Simulation summary

P2SeS2O2 (space group C2/c) | rev-vdW-DF2 | calculated band gap: 0.00 eV
Cu₂Cr₃TaS₈ (copper chromium tantalum sulfide) (space group R3̄m, no. 166) | HSE06 (remark: not the ground state; doubtful) | calculated band gap: 0.30 eV
ordered Cd₀.₁₂₅Hg₀.₈₇₅Te (space group R3m, no. 160) | HSE06 | calculated band gap: 0.00 eV
BiSeI (space group P2₁/m, no. 11) | r2SCAN+D3(BJ) | calculated band gap: 1.60 eV; vs experimental value: BiSeI (SbSI type, Pnma): band gap 1.32 eV
rocksalt AlP | sX-LDA | calculated band gap: 0.00 eV; vs experimental value: AlP (F-43m): band gap 2.43 eV
Cu3SbSe4 (space group I-42m), -1% uniaxial strain along [001] | HSE06 | calculated band gap: 0.00 eV; vs experimental value: unstrained Cu3SbSe4 (I-42m): band gap 0.32 eV
BaFeSbO₆ (space group P312, no. 149), non-spin-polarized | r2SCAN | calculated band gap: 0.00 eV
RuGe₄ (ruthenium germanide) (space group P3₁21, no. 152) | r2SCAN+rVV10 | calculated band gap: 0.00 eV
ordered Mg₀.₅Zn₀.₅PbS₂ (space group I4̄, no. 82) | PBEsol0 (remark: doubtful: the cell's symmetry or starting geometry may have kept it from a lower structure) | calculated band gap: 2.25 eV
GeO₂ (space group Pbca, no. 61) | r2SCAN | calculated band gap: 2.82 eV; vs experimental value: GeO2 (rutile, P42/mnm): band gap 4.6 eV
Pt-Ag-Cu-Al compound PtAgCuAl (space group Pmmm, no. 47), strained +1.5% in shear between [010] and [100] | r2SCAN | calculated band gap: 0.00 eV
ordered Cs₀.₅Rb₀.₅Br₀.₅I₀.₅ (space group P4/mmm, no. 123) | GW (G0W0 from PBE) | calculated band gap: 6.01 eV